Calculated properties

LDA run on tetragonal CrIr6V [P4/mmm] finished: elastic constant C13 = 246.7 GPa, elastic constant C33 = 617.1 GPa, elastic constant C44 = 299.8 GPa, largest spin moment on one atom = 1.247 μB, magnetocrystalline anisotropy (positive for an easy axis) = -0.086 meV/atom, magnetocrystalline anisotropy per volume (positive for an easy axis) = -1.037 MJ/m³
MACE-MPA-0 (machine-learned potential) run on CaAg6Ga2 [P4/mmm] (remark: doubtful: it relaxed to a cell whose proportions differ from the given one's by over 8%) finished: shear modulus (Hill average) = 16.86 GPa, Young's modulus (Hill average) = 46.05 GPa, elastic constant C11 = 77.78 GPa, elastic constant C12 = 32.83 GPa, elastic constant C13 = 59.79 GPa, elastic constant C33 = 80.04 GPa